First-principles data

formula	symmetry	case	method	remark	result
*SiH₂N(C(CH₃)(NCH₃))(CH₃) → *SiHN(C(CH₃)(NCH₃))(CH₃) + *H over Co(0001)	-	-	r2SCAN+rVV10//rev-vdW-DF2	the same calculation in rev-vdW-DF2 missed its lab check	Ea from the adsorbed reactant 0.45 eV
aqueous conversion of [Bi(C2H5O7P2)(OH)(H2O)4]⁻ (distorted pentagonal bipyramidal, singlet, ligand bound by 2 phosphoryl O, protonated at alcohol O and phosphoryl O) to [Bi(C2H4O7P2)(H2O)2]⁻ (square pyramidal, singlet, ligand bound by 1 alcohol O and 2 phosphoryl O, protonated at phosphoryl O)	-	balanced by liquid water; ligand, in any protonation state: 1-hydroxyethane-1,1-diphosphonate	PBE0-D3(BJ)/SMD//B3LYP-D4 with no outer waters	not checked against measurements	ΔG⦵ at 25 °C -21.3 kJ mol⁻¹
reaction [Ge(C₆H₄O₂)(OH)₂(H₂O)] + C₆H₆O₂ ⇌ [Ge(C₆H₄O₂)₂(H₂O)₂] + H₂O in aqueous solution	-	ligand, in any protonation state: catecholate	r2SCAN-D4/SMD//B3LYP-D4 with no outer waters	not checked against measurements, and ωB97M-V/SMD's mean absolute error on binding constants is 8.1 log units	logarithm of the equilibrium constant (log_10 K) at 25 °C -0.6
solid Ru(C5H3BrI)(C5H5) (C5H3BrI has SMILES Brc1c[cH-]cc1I)	-	molecular crystal, space group P212121, 4 formula units per primitive cell, hypothetical packing copied from the Fe analogue	rev-vdW-DF2	this method missed its lab check on differences between like compounds; probably too high, as the crystal has no thermal expansion or disorder	sublimation entropy ΔS_sub at 298 K and 1 bar 214 J/(mol K)
gaseous W(CO)4	-	name: tetracarbonyltungsten	B2GP-PLYP-D3(BJ)//ωB97X-D3(BJ)	not checked against measurements	vertical ionisation energy (VIE) 8.40 eV; AIE 8.31 eV; vertical electron affinity (VEA) 1.79 eV; adiabatic EA 1.98 eV; vertical electron detachment energy of the anion 2.04 eV
polar orthorhombic HfO₂	Pca2₁	F–vacancy pair moving on the O sublattice, path: the lowest for long-range travel along one line, charge +3	r²SCAN	the pair may not be bound; not checked against measurements	migration energy barrier 0.61 eV
gas-phase dissociative ionization e⁻ + Si(NEt2) → Si + NEt2⁺ (rearranged) + 2 e⁻	-	-	CCSD(T)//ωB97X-D3(BJ)	not checked against measurements	thermochemical reaction threshold ΔE(0 K) 9.02 eV
H diffusion along the coincidence interface of Rh(111) with Al-terminated α-Al2O3(0001)	-	commensurate 3:1 interface supercell, rotated 30°, Al₂O₃ strained -2.2%/-2.2%	r²SCAN	this method missed its lab check; an idealized interface; the cell's two interfaces act on each other across the thin layer	relative stability of substitutional H (energy above the lowest-energy H state there) 0.55 eV; energy penalty for interstitial occupancy by H relative to its most stable state there 0.00 eV